Calculated properties

Calculations on an In atom (bonded to 5 O at 2.01 to 2.28 Å) in am-InGaZnO4 (defect-free, quenched sample 2) with LAK on r2SCAN geometries (remark: such values missed their lab check, which had only other elements; a learned potential made the glass; the sign means little, as η is near 1) yield a quadrupole coupling C_Q of ¹¹⁵In of -205 MHz.